Compound  Case  Method  Remark  log10 of the molecular desorption rate constant in s⁻¹ at 150 °C
amorphous SiO2 with a methylated surface, used as a model of SiOCH, having 2.8 Si-CH3 and 1.4 OH per square nanometer  (1-ethyl-1,4-cyclohexadiene)(ethylbenzene)ruthenium adsorbed on a full inhibitor layer of bis(dimethylamino)dimethylsilane (bound by SiMe2(NMe2)2 + H* → SiC4H12N* + C2H7N; 0.7 per nm²), 1.45 nm² of surface per supercell  transition-state theory on rev-vdW-DF2//r²SCAN+rVV10  not checked against measurements; one patch of a glass that a learned potential made; the slab may have a lower form; with estimated vibrations  12.6